Q: What does r2SCAN+rVV10 give for a single Mo adatom at a close-packed step on Mo(110) with 50% Ni in the edge row, at every other site (remark: this method missed its lab check on metal adatoms; the adatom is metastable, as it's lower once it enters or rearranges the surface; the slab's magnetism may be an artefact; the added element's arrangement is assumed)?
A: The adsorption energy at the step's foot, from the free atom (negative if bound) is -5.419 eV.